PBEsol, harmonic predicts that Lu2ZrO4(SeO4) [#82] has a lowest Γ-point optical phonon frequency (PBEsol, negative if imaginary) of 117 cm-1, a PBEsol wavenumber of the highest mode at q = 0 with no LO-TO correction of 771 cm-1, a min ωph(q) over cell-doubling q (PBEsol, < 0 if imaginary) of 63 cm-1, a PBEsol minimum phonon frequency ω_min (negative if imaginary, otherwise set to 0) of 0 cm-1, a highest phonon frequency calculated with PBEsol of 815 cm-1 and a ⟨ωph⟩ from PBEsol of 361 cm-1.

GGA-PBE gives Pt2Sn3 [P63/mmc] a net spin moment of 0.00 μ_B/atom.

r2SCAN+D3 gives Os3C4O4I8 [#12] a net spin moment of 0.00 μ_B/atom.

HSE predicts that LiInTiO4 [#74] has a computed band-gap energy of 4.24 eV.

r2SCAN+rVV10 predicts that Li3BaCuSe3 [#160] has a volume per atom of 21.3 Å³ per atom.

r²SCAN gives Na2LaBiO4 [#13] a net spin moment of 0.00 μ_B/atom.

r²SCAN gives AgF3 (silver trifluoride) [#178] a ρ of 4.86 g cm⁻³ and an energy relative to the most stable decomposition products of 10 meV atom⁻¹.

r2SCAN+rVV10 gives VOF (vanadium(III) oxyfluoride) [#198] a ρ of 4.87 g cm⁻³, an energy relative to the most stable decomposition products of 93 meV atom⁻¹ and a cohesion energy of 5.80 eV/atom. Experiment gives VOF (rutile, P42/mnm) a density of 4.41 g/cm³ (X-ray density, X-ray cell).

r2SCAN+rVV10 gives (HPOF2)(PF3) [P21/m] a computed smallest direct gap of 6.42 eV.

GGA-PBE gives Nb4WSi3 [#140] a net spin moment of 0.00 μ_B/atom.

r²SCAN gives Li2FeCrS4 [#10] a formation energy of -1.07 eV/atom.

r²SCAN predicts that Ra2CePaO6 [C2/m] has a computed band-gap energy of 0.34 eV.

r2SCAN+D4 predicts that C5H2N3Cl [Cm] has a volume per atom of 12.9 Å³ per atom.

GGA-PBE predicts that Ho4Tl3 [#220] (remark: 4f moments left out) has a net spin moment of 0.00 μ_B/atom.

r2SCAN+rVV10 predicts that Cu2PdCl4 [#14] has a ρ of 4.27 g cm⁻³, an energy relative to the most stable decomposition products of 26 meV atom⁻¹ and a cohesion energy of 3.23 eV/atom.

r²SCAN predicts that Li2CrMoS4 [#10] has a net spin moment of 0.75 μ_B/atom.

r2SCAN+U gives Zn2MnWO6 [R3] a ρ of 7.06 g cm⁻³ and an energy relative to the most stable decomposition products of 91 meV atom⁻¹.

rev-vdW-DF2 gives Na2ZrS3 [#11] a ρ of 3.08 g cm⁻³ and an energy relative to the most stable decomposition products of 19 meV atom⁻¹.

r²SCAN gives Gd4Mg2Pd3 [#65] a ρ of 7.44 g cm⁻³, an energy relative to the most stable decomposition products of 34 meV atom⁻¹, a cohesion energy of 4.13 eV/atom and a density of states at the Fermi level of 0.70 per eV per atom.

r2SCAN+rVV10 predicts that Li2MgSiSe4 [P21/c] has a net spin moment of 0.00 μ_B/atom.

r²SCAN predicts that Zr3Cu4Si4 [#71] has a modulus of elasticity in shear of 92.5 GPa and an elastic modulus of 232 GPa.

GGA-PBEsol predicts that ZnBe2N2 [P63mc] has a formation energy of -0.71 eV/atom.

HSE predicts that Rb2MnF5 [P4/mmm] has a formation energy of -2.89 eV/atom.

HSE gives Mg(OH)2 (magnesium dihydroxide) [#43] a computed smallest direct gap of 6.93 eV.